First-principles data

Crystal	Symmetry	System	Theory	Remark	Result
gaseous AlHBr2	-	name: dibromohydridoaluminium	binary-encounter-Bethe (BEB) theory on Hartree-Fock orbitals with an ωB97M-V threshold	not checked against measurements	100 eV total electron ionisation (EI) cross-section 10.1 Å²; 200 eV total electron ionisation (EI) cross-section 7.47 Å²; 500 eV total electron ionisation (EI) cross-section 4.14 Å²; 1000 eV total electron ionisation (EI) cross-section 2.45 Å²
a-InGaZnO (In:Ga:Zn = 5:1:3)	-	O atom (of a hydroxyl; neighbours Zn at 1.96 Å (which has 4 O), In at 2.20 Å (6 O), In at 2.63 Å (6 O); H at 0.997 Å; 1.0 Å from the defect) at interstitial H (charge +1; as a hydroxyl; nearest metals Zn at 2.4 Å, In at 2.5 Å, In at 2.8 Å, In at 3.0 Å and In at 3.1 Å)	r2SCAN with a full core hole	such values missed their lab check; a learned potential made the glass	chemical shift of the O K absorption edge onset vs. the same atom with the defect absent 1.85 eV; change in oxygen K-edge X-ray absorption centroid energy from that of the same atom without the defect 0.86 eV
clean Ru(0001)	-	reaction Ru(dmbd)(CO)3 → Ru(dmbd)(CO)2* + CO* (Ru(dmbd)(CO)3 = tricarbonyl(2,3-dimethylbutadiene)ruthenium) at a full inhibitor layer of butanal (bound by butanal → C4H7O* + ½ H2; 3.8 per nm²), less one molecule per cell,, 1.57 nm² slab cell, gas phase at 10 Pa	transition-state theory on rev-vdW-DF2//r2SCAN+rVV10	not checked against measurements; a higher saddle may lie on the way; an unconfirmed saddle; the inhibitors move aside, over an unknown barrier; the rate leaves out the wait in a deeper state, so may be far too fast; with estimated vibrations	log10 of the reverse rate constant in s⁻¹ at 250 °C 11.4; log10 of the reaction probability per impingement at T = 250 °C 0.0
clean (100) surface of TiN	-	bis(cyclopentadienyl)ruthenium adsorbed on a full inhibitor layer of aniline (bound by aniline → C6H6N* + ½ H2; 4.5 per nm²), simulation cell cross-section 1.78 nm²	transition-state theory on r2SCAN+rVV10	not checked against measurements; its electronic state is in doubt; with estimated vibrations	Arrhenius activation energy E$_a$,des for desorption of the intact molecule, T = 250 °C 0.45 eV; log10 of the prefactor of molecular desorption in s⁻¹ at 250 °C 16.3; log10[k$_{des}$,mol (s⁻¹)] at 150 °C 10.9; log10[k$_{des}$,mol (s⁻¹)] at 250 °C 12.0; log10[k$_{des}$,mol (s⁻¹)] at 350 °C 12.6
Ir	Fm$\bar{3}$m, cubic	Cu impurity	r2SCAN	this method missed its lab check on differences between solutes	Q$_{vac}$ (equilibrium, from the most stable site) 4.00 eV
organosilica glass (SiCOH) with Si:CH3 = 3:2 (model composition Si$_{27}$C$_{18}$O$_{45}$H$_{54}$)	-	reaction Si-CH3 + H2O → Si-OH + CH4 of one molecule with one Si-CH3 bond, one representative site, d(Si–C) = 1.84 Å, attacked Si bound to 3 O + 1 C, leaving C to 3 H + 1 Si, ∠Si–C–X = 110°, 111°, 111°	PBE0-D3(BJ) on r2SCAN+rVV10 geometries	the glass is a bond-switching model	calculated band gap E$_g$ at Γ of the pristine host (no molecule present) 7.88 eV; calculated Γ-point band gap of the supercell in the pre-reaction complex 7.94 eV; calculated supercell bandgap at the Γ point in the transition state 6.80 eV; calculated zone-centre energy gap of the cell at the product geometry 7.94 eV
SiO$_2$ (amorphous, dried, strained and exposed Si, free OH: 1.4/nm²)	-	surface Si atom (bonded to 3 O, and to C of the adsorbate; 1.3 Å below the adsorbate-free surface's top heavy atom) beside reacted hexafluorobutadiene (inserted into a surface Si-O bond), θ = 0.69 nm⁻²	r2SCAN+rVV10	one small patch, and a learned potential made the glass; the surface is metastable, as it has a lower form; other products may be lower	minimum bond distance r$_{min}$(Si–O) 1.62 Å; d$_{max}$(Si–O) 1.65 Å; distance from surface Si to the bonded C atom of the adsorbate 1.91 Å
isolated Ni atom on a suspended pristine 1T-ZrS$_2$ monolayer	-	at the saddle point for penetration through the sheet	r2SCAN+rVV10	-	sheet deformation energy 1.80 eV
reaction CO* → C* + O* on Si-terminated tetragonal WSi2(112)	-	-	r2SCAN+rVV10//rev-vdW-DF2	not checked against measurements; the surface itself rearranges	Δ$_r$E for separately adsorbed species -0.95 eV
the gas-phase dissociative electron attachment e⁻ + GeH3(OH) → GeH3⁻ + OH	-	-	CCSD(T)//ωB97X-D3(BJ)	not checked against measurements	E$_{th}$ (thermochemical, 0 K) 2.66 eV
reaction Al(Me-amd)I2* → AlI2* + Me-amd* on Al-terminated θ-CuAl2(001)	-	Me-amd: N,N'-dimethylacetamidinate	rev-vdW-DF2	this method missed its lab check; only an estimate, as no saddle converged	activation energy from the adsorbed reactant 0.42 eV; TS energy vs. gas-phase reactant -1.69 eV
S-substituted monoclinic ZrO$_2$($\bar{1}$11) (1.5 O/nm² replaced, initially bare surface)	-	reaction O(surface) + 1/2 S2(g) → S(surface) + 1/2 O2(g), 1.33 nm^2 surface supercell	HSE06//r2SCAN+rVV10	not checked against measurements	average reaction energy from zero to this coverage 1.20 eV
single Si dopant replacing a host atom 4.4 Å under the Mo(110) surface	-	-	rev-vdW-DF2	-	height h of Si above the top atoms of the bare surface -4.44 Å; off-center displacement of Si 0.07 Å; shortest Si–Mo distance 2.69 Å; Si Bader charge -0.41 e; maximum host-atom displacement Δr$_{max}$ 0.07 Å
amorphous In-Ga-Zn oxide (In:Ga:Zn = 4:2:3)	-	12 O atoms (those within 4 Å of the defect) at interstitial H (charge -1; as H on metal; nearest metals Ga at 1.8 Å, In at 1.8 Å, Zn at 2.5 Å, In at 2.8 Å and Ga at 2.8 Å)	r2SCAN	not checked against measurements; a learned potential made the glass; usually not the lowest form at this charge; without the cell's charged background, about 0.2 eV higher per unit of positive charge	mean initial-state O 1s core-level shift (CLS) in binding energy vs. the same atoms without the defect -0.10 eV
CH$_3$C(CH)C(CH$_2$)CH$_3$ on CsCl-structured RuSi(110), mixed Ru/Si termination	-	-	rev-vdW-DF2	this method missed its lab check	formation energy w.r.t. CH$_4$(g) + H$_2$(g) 4.93 eV
perovskite SrTiO3 with 1 Ga for Ti and 1 Nb for Ti in 8 formula units	-	lowest arrangement found, stress-free, space group P1, pseudocubic axes a ≤ b ≤ c	LDA	the same calculation in PBEsol on the r2SCAN+rVV10 structure missed its lab check	clamped-ion permittivity ε$_∞$,a 5.85; relative permittivity at optical frequencies for E ∥ b 5.84; high-frequency dielectric constant along c 5.95
polar Pca2₁ ZrO$_2$ with anion-site N at 3.12% and charge-compensating O vacancies at 1.56% of the O sites	-	(001) layer strained -2% along both in-plane axes, Zr$_{32}$O$_{61}$N$_2$ cell, single ferroelectric domain, long axis labeled 1, polarized along axis 3 relative to the fluorite structure	r2SCAN+rVV10	not checked against measurements	elastic modulus C44 85 GPa; elastic modulus C55 94 GPa; elastic modulus C66 134 GPa
CrCl$_3$⁺ → Cl⁺ + CrCl$_2$ in the gas phase	-	-	ωB97M-V//ωB97X-D3(BJ)	not checked against measurements; unsure, as CCSD(T) disagrees	dissociation energy at 0 K 5.36 eV
Pca21 Hf$_{0.5}$Zr$_{0.5}$O$_2$(001) capacitor with NiO$_2$-terminated LaNiO$_3$(001) electrodes under short-circuit boundary conditions	-	8 cation planes thick, ordered alloy, cubic perovskite LaNiO3 strained to fit the film, abrupt single-domain model, polarization counted from cubic fluorite	r2SCAN+rVV10	this method missed its lab check; the electrode is strained by up to 6.2%; an electrode reconstructed; a band edge is near the Fermi level in r2SCAN+rVV10, so carriers may spill into the film; includes any change in the interface's bonding	change in electron Schottky barrier height on polarization reversal (P away from minus toward the electrode) 0.40 eV; change in electron Schottky barrier height on polarization reversal, scaled to a thick film (P away from minus toward the electrode) 0.42 eV; effective screening length λ$_{eff}$ 0.034 Å
a bilayer of PtSSe (S-Pt-Se from the bottom) on H-MoTe2 in AbA AbC stacking	-	sites lettered from the bottom, anions in capitals, strained to a common lattice	LDA	not checked against measurements	energy with respect to AbA BcA stacking 138.44 meV per unit cell; vertical distance between the nearest atomic planes of adjacent layers 3.852 Å; electrostatic potential jump from the vacuum below to the vacuum above 489.3 mV
gas-phase reaction MoO2Cl2 → MoO2Cl + Cl	-	-	ωB97M(2)//PBE0-D3(BJ)	-	reaction enthalpy at 298 K 413.4 kJ mol⁻¹
Au adatom on a freestanding 1T-phase SnS$_2$ monolayer	-	-	HSE06	not checked against measurements	formation enthalpy of the neutral defect with respect to fcc Au 1.65 eV
CH$_2$CNH on Cu(111)	-	-	RPBE//rev-vdW-DF2	the same calculation in rev-vdW-DF2 missed its lab check	E$_{ads}$ (negative if bound) 0.24 eV; ΔE$_{form}$ with CH$_4$, NH$_3$ and H$_2$ gases as the energy reference 4.67 eV
amorphous Al$_2$O$_3$ surface with an OH density of 7.2 nm⁻²	-	bis(cyclopentadienyl)dihydridomolybdenum adsorbed, simulation cell cross-section 1.11 nm²	ωB97M-V//r2SCAN+rVV10	not checked against measurements; one patch of a glass that a learned potential made; the slab has a lower form	adsorption energy for molecular (undissociated) adsorption, negative if favourable -1.23 eV